Simulation summary

At the DFT-HSE06 level, Cu on Hf's site in monoclinic HfO2 (P21/c) (charge 0, spin 1/2, about C1 symmetry, nucleus: Hf with 7 O at 2.04 to 2.25 Å, 3.49 Å from the atom with the most spin) (remark: hardly checked against measurements for such a metal; a lower, rearranged state exists; the isotropic part lacks core polarization) shows an isotropic ¹⁷⁷Hf hyperfine coupling a of -5.62 MHz and an axial ¹⁷⁷Hf hyperfine coupling b (A∥ = a + 2b) of 0.35 MHz.